DFT results

DFT-r2SCAN gives magnesium titanium sulfide (Mg2TiS4) (space group P-3m1) a hole effective mass mh* harmonically averaged over directions of 0.956 m0, a Voigt–Reuss–Hill shear modulus of 22.08 GPa, a Hill Young's modulus EH of 58.63 GPa, an elastic tensor component C11 of 80.39 GPa and an elastic tensor component C12 of 39.70 GPa.